Q: What does r2SCAN give for Ti6PtBi in Pm-3 (remark: the magnetic order is undecided)?
A: The site magnetic moment (max.) is 0.29 Bohr magnetons, the magnetization is 0.00 T, the spin polarization ratio at the Fermi energy (absolute value) is 0.00 % and the energy of the lowest non-ferromagnetic order relative to the ferromagnetic state is -3 meV per magnetic atom.

Task: estimate the r2SCAN+rVV10 result for orthorhombic RbLuZnSe3 in Cmcm, no. 63.
Answer: formation enthalpy -1.6 eV/atom

Task: estimate the r2SCAN+rVV10 result for Mg4TeSe3 in P-43m.
Answer: mass density 3.45 g cm⁻³, decomposition energy ΔEd (compound minus competing phases) 35 meV per atom and E_coh 3.56 eV/atom

Task: estimate the r2SCAN result for V5Si2B in I4/mcm.
Answer: V/N 12 Å^3/atom

Task: estimate the r2SCAN result for tetragonal PrMnSi in P4/nmm, no. 129.
Answer: V/N 21 Å^3/atom

Q: What does HSE06 give for orthorhombic HgO2 in Pbca, no. 61?
A: The formation enthalpy is 0.1 eV/atom.

Task: estimate the r2SCAN+rVV10 result for orthorhombic K2CuCl5 in Pnma, no. 62.
Answer: shear modulus 11 GPa and Young's modulus of elasticity 29 GPa

Q: What does the study of doping limits (r2SCAN+rVV10, against HSE06's band edges) give for orthorhombic Sb2Se2S in Pnma, no. 62?
A: The VBM-referenced Fermi energy at the hole-doping limit is 0.19 eV, the n-type pinning energy below the CBM is 0.34 eV and the min(n-type doping limit below CBM, p-type doping limit above VBM) is 0.19 eV.

Q: What does r2SCAN+rVV10 give for trigonal Pd2Bi3Te in P-3m1, no. 164?
A: The mass density is 10.29 g cm⁻³, the decomposition energy ΔEd (compound minus competing phases) is 60 meV per atom, the E_coh is 3.40 eV/atom and the electronic density of states at the Fermi level N(EF) is 0.41 per eV per atom.

Q: What does r2SCAN+U give for Cr5N6 in P63/mcm?
A: The mass density is 5.76 g cm⁻³, the decomposition energy ΔEd (compound minus competing phases) is 344 meV per atom and the electronic density of states at the Fermi level N(EF) is 0.08 per eV per atom.

Q: What does r2SCAN give for Th2BiP in R-3m?
A: The V/N is 29 Å^3/atom.

Task: estimate the r2SCAN result for orthorhombic NbCuSi in Pnma, no. 62.
Answer: mass density 7.33 g cm⁻³, decomposition energy ΔEd (compound minus competing phases) 23 meV per atom, E_coh 5.50 eV/atom and electronic density of states at the Fermi level N(EF) 0.11 per eV per atom